Simulation summary

hexagonal Cu$_2$Rh$_3$Y in P6/mmm, neutral O at an interstitial site, supercell size: 36 atoms by r2SCAN => average DOS within approximately ±0.4 eV of the Fermi level 0.874 states/eV per atom
monoclinic Sb$_2$SSeI$_2$ in Pm by HSE06+D3(BJ) => calculated minimum direct energy gap 1.823 eV, harmonic average of the effective mass of holes over crystal directions 1.298 m_0
monoclinic Pt$_3$PdZr$_3$As$_4$ in Cm by r2SCAN => harmonic average of the effective mass of holes over crystal directions 0.321 m_0, energy of mixing ΔE$_{mix}$ (reference states: Zr$_3$Pt$_4$As$_4$ and Zr$_3$Pd$_4$As$_4$, both in space group I$\bar{4}$2m) -0.397 meV/atom
orthorhombic AgAu$_3$Cs$_4$ in Pmm2, Pd at the Ag position, site fraction 1/4 by r2SCAN => substitution energy 0.35 eV
rhombohedral Ag$_3$K$_2$RbSb$_2$ in R$\bar{3}$m, Cd at the Ag position, site fraction 1/12 by r2SCAN => a-axis lattice constant 6.229 angstrom, c-axis length 22.91 angstrom, avg. dopant–NN distance (2 neighbors) 2.752 angstrom, volume change per atom 0.199 %
rhombohedral Sc$_4$MgCaO$_8$ in R3m, Ti at the Sc position (4-fold site), site fraction 1/16 by DD-r²SCANH => total spin moment per cell 1 μ_B, largest atomic spin magnetic moment 0.878 μ_B
(110)-oriented tetragonal Cu$_3$Ni surface in P4/mmm, 5.3 Å slab by PBEsol => average DOS within approximately ±0.2 eV of the Fermi level 0.859 states/eV per atom
trigonal GaIn$_2$P$_2$As in P$\bar{3}$m1, neutral In-on-P antisite defect, supercell size: 24 atoms by HSE06 => average DOS within approximately ±0.4 eV of the Fermi level 0.296 states/eV per atom
orthorhombic RhSi$_2$ in Cmce, neutral Si interstitial, supercell size: 48 atoms by HSE06 => average DOS within approximately ±0.4 eV of the Fermi level 0.212 states/eV per atom
rhombohedral Zn$_3$Cu$_2$Rh$_2$ in R$\bar{3}$m, Ru at the Rh position, doped with 25% ruthenium by PBEsol => average DOS within approximately ±0.4 eV of the Fermi level 0.611 states/eV per atom
tetragonal RuTa$_2$ in P4/mmm by r²SCAN+SOC => formation energy per atom -0.32 eV atom⁻¹
(110)-oriented orthorhombic GaInAsSb surface in P222$_1$, 4.3 Å slab by HSE12+SOC => electron affinity 3.51 eV
tetragonal Ru$_2$LaSi$_2$N in I4/mmm by PBEsol => calculated band gap 0.00 eV
1T-titanium diselenide, Lu at the Ti position, doped with 25% lutetium by r2SCAN => average DOS within approximately ±0.4 eV of the Fermi level 0.267 states/eV per atom
(11$\bar{2}$0)-oriented trigonal InB$_2$P$_2$As surface in P3m1, 7.0 Å slab by SCAN+rVV10 (remark: doubtful: it includes the strain energy of another functional's geometry) => surface formation energy 0.59 J m-2
(010)-oriented triclinic Ga$_3$InPSb$_3$ surface in P1, 4.3 Å slab by r2SCAN => E$_{vac}$ − E$_{VBM}$ 5.19 eV
tetragonal Ta$_3$B$_2$ in P4/mbm, Cu at the Ta position (12-fold site), doped with 8.33% copper by r2SCAN => a-axis lattice constant 6.132 angstrom, c-axis length 3.275 angstrom, avg. dopant–NN distance (12 neighbors) 2.693 angstrom, volume change per atom -1.991 %
(100)-oriented tetragonal Fe$_4$LuGe$_2$ surface in P4$_2$/mnm, 10.5 Å slab by HSE12 => total magnetic moment per atom 1.58 μB/atom
tetragonal AgV$_4$Te$_8$ in I$\bar{4}$m2, neutral Te vacancy defect (4-fold site), relative to the pure elements, supercell of 26 atoms by HSE06 (remark: doubtful: it includes the strain energy of another functional's geometry) => formation energy 1.02 eV
TiTaMo4 in Cmmm by EAM (force field) => bulk modulus 221 GPa
tetragonal TaTiMg in P4/nmm by MACE-MPA-0 (machine-learned potential) => formation energy per atom 0.07 eV atom⁻¹
GeSb2Te4 in R3m, Cl substituting for Te (next to 6 Sb), 1 in 28 by SOGGA11 (remark: doubtful: it includes the strain energy of another functional's geometry) => substitution energy 1.27 eV
(010)-oriented orthorhombic Al$_2$MoTi surface in Imm2, 6.3 Å slab by HSE06 (remark: doubtful: it includes the strain energy of another functional's geometry) => surface formation energy 2.01 J m-2
Ta4CuGa in P4/mcc, Ti substituting for Ta, 1 in 16 by HSE06 => average DOS within approximately ±0.4 eV of the Fermi level 0.552 states/eV per atom
tetragonal Ba$_4$PBiO in I4mm, Se at the Bi position, site fraction 1/5 by r2SCAN => a-axis lattice constant 5.158 angstrom, c-axis length 18.21 angstrom, avg. dopant–NN distance (9 neighbors) 3.698 angstrom, volume change per atom -1.667 %
tetragonal AlCuCoTa in P4mm by r2SCAN => a-axis lattice constant 2.816 angstrom, c-axis length 6.620 angstrom, theoretical density 10.45 g/cm3, average nearest-neighbour interatomic distance 2.508 angstrom, closest atom–atom distance 2.431 angstrom
MgHf2C in R3m, Cl substituting for C, 1 in 7 by LDA => average DOS within approximately ±0.4 eV of the Fermi level 0.634 states/eV per atom
tetragonal Au$_4$Pd in I4/m by rMS-RPBEl => calculated band gap 0.00 eV
(101)-oriented tetragonal Fe$_8$Si surface in I4/mmm, 6.2 Å slab by r2SCAN (remark: doubtful: this method may have relaxed the cell to another structure than the given one) => surface formation energy 2.59 J m-2
orthorhombic NiFeTi$_4$ in Cmmm by r²SCAN+rVV10 => cell volume per atom 14.1 Å³ per atom
(11$\bar{2}$0)-oriented hexagonal Sn$_2$Rh$_4$YCa surface in P$\bar{6}$m2, 11.1 Å slab by PBEsol => work function Φ 4.05 eV
Mg2CdZn2Se5 in I-4m2 by PBEsol (remark: without LO-TO splitting) => top zone-centre optical mode 330 1/cm